Computed values

| Compound | Space group | Case | Theory | V/N [Å³ per atom] |
|---|---|---|---|---|
| C6H10Cl4N4Pd | P-1 | at 1.5 gigapascals | r2SCAN+D3(BJ) | 11.3 |
| Eu3SnZnTe5 | R3m | at 1 gigapascals | PET-OMat-S (machine-learned potential) | 31.9 |